First-principles data

Crystal; Case; Functional; Remark; Result
amorphous In-Ga-Zn oxide (In:Ga:Zn = 2:3:1); "O atom (bonded to 1 In and 2 Ga; 3.84 Å from the defect) at interstitial H (charge +1; as a hydroxyl; nearest metals Ga at 2.4 Å, In at 2.4 Å, Zn at 2.5 Å, Ga at 2.6 Å and Ga at 2.9 Å)"; LAK on r2SCAN geometries; "such values missed their lab check; a learned potential made the glass"; ¹⁷O quadrupolar coupling constant C_Q 3.90 MHz
non-crystalline InGaZnO4 formed by cooling at 3 kelvin per picosecond; "O atom (bonded to 2 In and 2 Zn; 3.35 Å from the defect) at an O vacancy (charge +2; the missing O was bonded to 1 Ga and 2 Zn; nearest metals Ga at 2.0 Å, Zn at 2.1 Å, Zn at 2.7 Å, Ga at 3.1 Å and Ga at 3.1 Å)"; r2SCAN meta-GGA; "such values missed their lab check; a learned potential made the glass; the structure isn't a minimum in HSE06; includes a lasting rearrangement of the glass"; "¹⁷O quadrupolar coupling constant C_Q -2.36 MHz; asymmetry parameter of the nuclear quadrupole interaction 0.89"
amorphous phase of In-Ga-Zn-O with 4:1:1 cation stoichiometry; "O atom (bonded to 2 In, 1 Ga and 1 Zn; 2.94 Å from the defect) at interstitial H (charge +1; as a hydroxyl; nearest metals In at 2.7 Å, Ga at 2.7 Å, In at 2.7 Å, In at 2.8 Å and In at 2.9 Å)"; r2SCAN meta-GGA; "such values missed their lab check; a learned potential made the glass"; "¹⁷O quadrupolar coupling constant C_Q 3.19 MHz; asymmetry parameter of the nuclear quadrupole interaction 0.79"
amorphous phase of In-Ga-Zn-O with 2:2:1 cation stoichiometry; "O atom (bonded to 3 In and 1 Ga; to 1 In, 1 Ga and 1 Zn without the defect; 2.49 Å from the defect) at interstitial H (charge -1; as H on metal; nearest metals Ga at 1.8 Å, Zn at 1.9 Å, In at 2.0 Å, Ga at 3.3 Å and Zn at 3.7 Å)"; r2SCAN meta-GGA; "such values missed their lab check; a learned potential made the glass; usually not the lowest form at this charge"; "¹⁷O quadrupolar coupling constant C_Q -3.11 MHz; asymmetry parameter of the nuclear quadrupole interaction 0.51"
amorphous phase of In-Ga-Zn-O with 1:1:2 cation stoichiometry; O atom (bonded to 3 In and 1 Zn at 2.05 to 2.49 Å), quenched structure 5, no defects; HSE06 on r2SCAN geometries; "such values missed their lab check; a learned potential made the glass"; ¹⁷O quadrupolar coupling constant C_Q 3.74 MHz
amorphous In-Zn oxide (In:Zn = 1:1); O atom (bonded to 2 In and 2 Zn at 1.95 to 2.49 Å), defect-free, quenched sample 4; r2SCAN with semicore states; "such values missed their lab check; a learned potential made the glass"; ¹⁷O quadrupolar coupling constant C_Q -2.98 MHz
amorphous In-Zn-O with In:Zn = 5:1; "O atom (bonded to 3 In; 3.11 Å from the defect) at an O vacancy holding two H (charge 0; as two H on metals; the missing O was bonded to 4 In and 1 Zn; nearest metals Zn at 1.7 Å, In at 2.4 Å, In at 2.6 Å, In at 2.7 Å and In at 2.7 Å)"; r2SCAN meta-GGA; "such values missed their lab check; a learned potential made the glass"; "¹⁷O quadrupolar coupling constant C_Q 5.85 MHz; asymmetry parameter of the nuclear quadrupole interaction 0.54"
amorphous phase of In-Ga-Zn-O with 1:3:2 cation stoichiometry; O atom (bonded to 1 In, 1 Ga and 2 Zn at 1.89 to 2.24 Å), quenched structure 3, no defects; r2SCAN with semicore states; "such values missed their lab check; a learned potential made the glass"; ¹⁷O quadrupolar coupling constant C_Q -2.37 MHz
amorphous In-Ga-Zn oxide (In:Ga:Zn = 2:1:1); O atom (bonded to 3 In and 1 Zn at 1.97 to 2.26 Å), defect-free, quenched sample 3; LAK on r2SCAN geometries; "such values missed their lab check; a learned potential made the glass"; ¹⁷O quadrupolar coupling constant C_Q 1.77 MHz
amorphous phase of In-Ga-Zn-O with 3:1:2 cation stoichiometry; O atom (bonded to 1 In, 1 Ga and 1 Zn at 1.83 to 2.08 Å), quenched structure 7, no defects; LAK on r2SCAN geometries; "such values missed their lab check; a learned potential made the glass"; ¹⁷O quadrupolar coupling constant C_Q 4.65 MHz
amorphous phase of In-Ga-Zn-O with 10:1:1 cation stoichiometry; "O atom (bonded to 3 In; 3.35 Å from the defect) at interstitial H (charge -1; as H on metal; nearest metals In at 1.7 Å, In at 2.2 Å, Zn at 2.3 Å, Zn at 3.4 Å and In at 3.5 Å)"; LAK on r2SCAN geometries; "such values missed their lab check; a learned potential made the glass; usually not the lowest form at this charge; includes a lasting rearrangement of the glass"; ¹⁷O quadrupolar coupling constant C_Q 5.68 MHz
amorphous phase of In-Ga-Zn-O with 1:3:6 cation stoichiometry; O atom (bonded to 1 Ga and 3 Zn at 1.86 to 2.23 Å), quenched structure 1, no defects; r2SCAN meta-GGA; "such values missed their lab check; a learned potential made the glass"; "¹⁷O quadrupolar coupling constant C_Q -3.15 MHz; asymmetry parameter of the nuclear quadrupole interaction 0.88"
amorphous Ga-Zn-O with Ga:Zn = 1:1; "O atom (bonded to 2 Ga and 1 Zn; 1.71 Å from the defect) at interstitial H (charge +1; as a hydroxyl; nearest metals Ga at 2.2 Å, Zn at 2.4 Å, Zn at 2.5 Å, Zn at 2.6 Å and Ga at 2.7 Å)"; r2SCAN meta-GGA; "such values missed their lab check; a learned potential made the glass"; "¹⁷O quadrupolar coupling constant C_Q 4.25 MHz; asymmetry parameter of the nuclear quadrupole interaction 0.41"
amorphous phase of In-Ga-Zn-O with 1:4:1 cation stoichiometry; O atom (bonded to 2 Ga and 1 Zn at 1.87 to 2.04 Å), quenched structure 2, no defects; HSE06 on r2SCAN geometries; "such values missed their lab check; a learned potential made the glass"; ¹⁷O quadrupolar coupling constant C_Q 5.89 MHz
amorphous In-Ga-O with In:Ga = 1:2; "O atom (bonded to 1 In and 2 Ga; 3.05 Å from the defect) at an O vacancy (charge +2; the missing O was bonded to 2 In and 1 Ga; nearest metals Ga at 2.1 Å, In at 2.4 Å, In at 2.7 Å, Ga at 3.0 Å and Ga at 3.4 Å)"; HSE06 on r2SCAN geometries; "such values missed their lab check; a learned potential made the glass"; ¹⁷O quadrupolar coupling constant C_Q 6.32 MHz
amorphous phase of In-Ga-Zn-O with 4:2:3 cation stoichiometry; "O atom (bonded to 2 In and 1 Ga; 2.80 Å from the defect) at an O vacancy holding one H (charge +1; as H on metal; the missing O was bonded to 1 In, 1 Ga and 1 Zn; nearest metals Ga at 1.8 Å, In at 2.1 Å, Zn at 2.4 Å, In at 3.2 Å and Zn at 3.3 Å)"; LAK on r2SCAN geometries; "such values missed their lab check; a learned potential made the glass"; ¹⁷O quadrupolar coupling constant C_Q 4.33 MHz
amorphous phase of In-Ga-Zn-O with 3:2:1 cation stoichiometry; O atom (bonded to 1 In, 1 Ga and 1 Zn at 1.80 to 2.11 Å) (the lower in coupling of 2 such), quenched structure 2, no defects; LAK on r2SCAN geometries; "such values missed their lab check; a learned potential made the glass"; ¹⁷O quadrupolar coupling constant C_Q -3.33 MHz
glassy In2O3; O atom (bonded to 3 In at 2.06 to 2.17 Å), quenched structure 4, no defects; r2SCAN meta-GGA; "such values missed their lab check; a learned potential made the glass"; "¹⁷O quadrupolar coupling constant C_Q 3.65 MHz; asymmetry parameter of the nuclear quadrupole interaction 0.18"
amorphous In-Ga-O with In:Ga = 1:1; "O atom (bonded to 2 Ga; to 1 In and 2 Ga without the defect; 1.80 Å from the defect) at interstitial H (charge -1; as a hydroxyl; nearest metals Ga at 2.5 Å, In at 2.7 Å, Ga at 2.8 Å, In at 3.1 Å and Ga at 3.3 Å)"; HSE06 on r2SCAN geometries; "such values missed their lab check; a learned potential made the glass; it may ionize in a larger cell; metals trap two of the electrons, and in HSE06 such forms are almost never as stable as charge +1; includes a lasting rearrangement of the glass"; ¹⁷O quadrupolar coupling constant C_Q 4.61 MHz
amorphous phase of In-Ga-Zn-O with 5:1:3 cation stoichiometry; O atom (bonded to 2 In and 2 Zn at 1.92 to 2.61 Å), quenched structure 3, no defects; LAK on r2SCAN geometries; "such values missed their lab check; a learned potential made the glass"; ¹⁷O quadrupolar coupling constant C_Q 1.79 MHz